HSE06+D3(BJ) run on Cu2MoCl6 in R-3, sheet, 1 layer finished: largest spin moment on one atom = 1.795 μB
PBEsol run on β-UCdO₄, neutral uranium-on-cadmium antisite, 24-atom cell (remark: doubtful) finished: largest spin moment on one atom = 0.868 μB
r²SCAN+D3(BJ) run on CdRhF₆ in R3̄, No. 148 finished: largest spin moment on one atom = 0.644 μB
r²SCAN run on Rb2RuCl4Br2 in I4/mmm finished: largest spin moment on one atom = 1.434 μB
HSE06 run on SrIr₂O₆ in P3̄1m, No. 162 finished: largest spin moment on one atom = 1.081 μB
LDA run on Ti₃Pt₂Zn in Pmma, No. 51 (remark: doubtful) finished: largest spin moment on one atom = 0.000 μB
r²SCAN run on CuCo₂As₂O₈ in P1̄, No. 2, antimony dopant on an arsenic site, 1 in 8 finished: largest spin moment on one atom = 2.645 μB
r²SCAN+D4 run on Rb6Ag6SbSe17 in C2 finished: largest spin moment on one atom = 0.290 μB
vdW-DF run on KZnB3O6 in P-1, Bi substituting for Zn, 1 in 4 (remark: doubtful: differences from other cells or methods may come from unequal k-meshes, smearings or other settings) finished: largest spin moment on one atom = 0.658 μB
HISS run on orthorhombic BeSiN₂, molybdenum dopant on a silicon site, 1 in 8 (remark: doubtful: the result may have an error that comes from the set-up or the analysis) finished: largest spin moment on one atom = 1.172 μB
PBEsol run on (112̄0) MnPbTeO₆ surface in P312, No. 149, 5.1 Å film (remark: not the ground state; doubtful: the result may have an error that comes from the set-up or the analysis) finished: largest spin moment on one atom = 2.194 μB
HSE12 run on (100) SrLaNiO₄ surface in I4mm, No. 107, 9.5 Å film finished: largest spin moment on one atom = 1.414 μB
PBEsol run on (110) ZrMoO₄ surface in I4₁/amd, No. 141, 3.5 Å film finished: largest spin moment on one atom = 0.746 μB
PBEsol run on NdB₃O₆ in C2/c, No. 15 finished: largest spin moment on one atom = 2.894 μB
PBEsol+SOC run on UNCl in P4/nmm, No. 129 finished: largest spin moment on one atom = 1.464 μB, largest orbital moment on one atom, in size = 1.572 μB
HSE06 run on (100) CaMnOS surface in Cmc2₁, No. 36, 9.4 Å film (remark: not the ground state) finished: largest spin moment on one atom = 4.177 μB
HSE06+D3 run on CuB2C8N8 in C2/m, sheet, 2 layers finished: largest spin moment on one atom = 0.791 μB
HSE06 run on (001) VSi₂O₆ surface in C2/c, No. 15, 10.0 Å film finished: largest spin moment on one atom = 1.476 μB
r²SCAN run on V3PO7 in R3m finished: largest spin moment on one atom = 1.632 μB
PBEsol+U run on MgCoCrS₄ in Imma, No. 74 finished: largest spin moment on one atom = 3.104 μB
r²SCAN run on MnAs₂F₁₂ in P1̄, No. 2, two-dimensional crystal, 2 layers finished: largest spin moment on one atom = 4.446 μB
r²SCAN run on Y₅IrRhO₁₂ in C2, No. 5 finished: largest spin moment on one atom = 0.905 μB
SCAN+rVV10 run on Fr₂PdBr₆ in Fm3̄m, No. 225, neutral francium monovacancy, 36-atom cell finished: largest spin moment on one atom = 0.038 μB
r²SCAN run on (112̄0) BaCoF₆ surface in R3̄m, No. 166, 3.6 Å film finished: largest spin moment on one atom = 3.464 μB
r²SCAN+rVV10 run on (101) Tl₂MnCl₂Br₄ surface in I4/mmm, No. 139, 11.4 Å film finished: largest spin moment on one atom = 3.098 μB
GAM run on double perovskite Ba₂InSbO₆, mercury dopant on an indium site, 1 in 4 finished: largest spin moment on one atom = 0.076 μB
OFR2 run on NiRe₂O₈ in P3̄m1, No. 164 finished: largest spin moment on one atom = 1.622 μB
PBEsol run on BaMnWO₆ in P312, No. 149 finished: largest spin moment on one atom = 2.522 μB
HSE06 run on (112̄0) KVSe₂ surface in P6₃/mmc, No. 194, 3.5 Å film finished: largest spin moment on one atom = 2.017 μB
r²SCAN run on (010) VAlO₃ surface in P2₁/m, No. 11, 12.2 Å film (remark: not the ground state) finished: largest spin moment on one atom = 1.657 μB
r²SCAN run on TaRuO4 in I41md, (110) surface, 4.8 Å film finished: largest spin moment on one atom = 0.638 μB
r²SCAN+D3(BJ)-ATM run on (010) Cs₄RhO₄ surface in C2/m, No. 12, 13.2 Å film finished: largest spin moment on one atom = 1.445 μB